{"formula": "clean Ru(0001) surface", "case": "tricarbonyl(trimethylenemethane)ruthenium adsorbed on a full inhibitor layer of phenol (bound by phenol → C6H5O* + ½ H2; 2.5 per nm²), 1.57 nm² of surface per supercell", "xc": "transition-state theory on rev-vdW-DF2//r2SCAN+rVV10", "remark": "not checked against measurements; with estimated vibrations", "log10 of the rate coefficient for molecular desorption in s⁻¹ at 150 °C": 12.8}
{"formula": "clean (100) surface of TiN", "case": "H2 adsorbed on a full inhibitor layer of methanesulfonic acid (bound by MeSO3H → CH3SO3* + ½ H2; 5.6 per nm²), 1.78 nm² of surface per supercell", "xc": "transition-state theory on optB88-vdW//r2SCAN+rVV10", "remark": "r2SCAN+rVV10 missed its lab check on layers' densities and losses", "log10 of the rate coefficient for molecular desorption in s⁻¹ at 150 °C": 12.7, "log10 of the rate coefficient for molecular desorption in s⁻¹ at 250 °C": 12.6, "log10 of the rate coefficient for molecular desorption in s⁻¹ at 350 °C": 12.6, "log10 of the rate coefficient for molecular desorption in s⁻¹ at 450 °C": 12.6}
{"formula": "amorphous HfO2 with 6.7 OH per 100 Å² of surface", "case": "HfCl4 adsorbed on a full inhibitor layer of isopropanol (bound by iPrOH + OH* → C3H7O* + H2O; 5.0 per nm²), 1.19 nm² of surface per supercell", "xc": "transition-state theory on ωB97M-V//r2SCAN+rVV10", "remark": "not checked against measurements; one patch of a glass that a learned potential made; with estimated vibrations", "log10 of the rate coefficient for molecular desorption in s⁻¹ at 150 °C": 11.6, "log10 of the rate coefficient for molecular desorption in s⁻¹ at 250 °C": 12.5}
{"formula": "clean Cu(111) surface", "case": "bis(2,4-dimethylpentadienyl)ruthenium adsorbed on a full inhibitor layer of aniline (bound by aniline → C6H6N* + ½ H2; 5.4 per nm²), 1.48 nm² of surface per supercell", "xc": "transition-state theory on optB88-vdW//r2SCAN+rVV10", "remark": "not checked against measurements; with estimated vibrations", "log10 of the rate coefficient for molecular desorption in s⁻¹ at 150 °C": 12.3}